First-principles data

With GLLB-SC, we obtain for Ge3Si3N8 in Cc an electron band mass of 0.37 m0.
Calculations on Zn2NbAsO7 in C2/m with DFT (PBEsol) yield an electron band mass of 0.53 m0.